Simulation summary

Calculations on BuOH adsorbed on bare TiN(100) (0.86 intact molecules per nm²) with rev-vdW-DF2 (remark: the same calculation in r2SCAN+rVV10 missed its lab check) yield an adsorption energy, defined as E(adsorbate/surface) − E(surface) − E(free adsorbate) of -0.94 eV.
Calculations on a surface Si atom (bonded to 3 Si, and to B of the adsorbate; 0.2 Å below the adsorbate-free surface's top heavy atom) beside reacted B2H6 (rearranged) on bare Si(100), with buckled dimers (p(2×2)) (coverage 0.85 per nm²) with PBEsol ΔSCF on r²SCAN+rVV10 geometries (remark: its lab check passed, but had no case like this; other products may be lower) yield a Si 2p3/2 core ionization energy (relative to the vacuum level of the surface with no adsorbate, calibrated using one experimental peak) of 104.20 eV and a silicon 2p3/2 core-electron binding energy shift (ΔCEBE) from the same level in the substrate of -0.14 eV.